We ran HSE06 on a F-for-O substitution in monoclinic HfO2 (ground-state structure at each charge state q) (remark: the supercell may bias an open shell's anisotropy; not checked against measurements) and found that its slope of the formation energy with tensile biaxial strain in the (001) plane (charge 0) is -25 meV/% and its slope of the formation energy with tensile strain under uniaxial stress along [100] (charge 0) is -33 meV/%.

We ran HSE06 on a Mg-for-Al substitution in theta-Al2O3 (C2/m, No. 12) (ground-state structure at each charge state q) (remark: the supercell may bias an open shell's anisotropy; not checked against measurements) and found that its slope of the formation energy with tensile biaxial strain in the (001) plane (charge +1, Fermi level at the valence band top) is -137 meV/% and its slope of the formation energy with tensile strain under uniaxial stress along [100] (charge +1, Fermi level at the valence band top) is -27 meV/%.

We ran DD-r2SCAN on a vacancy of O next to a vacancy of O in α-quartz SiO2 (P3221) (in its lowest form at each charge) (remark: the supercell may bias an open shell's anisotropy; not checked against measurements) and found that its slope of the formation energy with tensile biaxial strain in the (001) plane (charge -1, Fermi level at the valence band top) is 61 meV/%, its slope of the formation energy with tensile strain under uniaxial stress along [100] (charge -1, Fermi level at the valence band top, minimum over orientations) is 18 meV/% and its slope of the formation energy with tensile strain under uniaxial stress along [100] (charge -1, Fermi level at the valence band top, maximum over orientations) is 30 meV/%.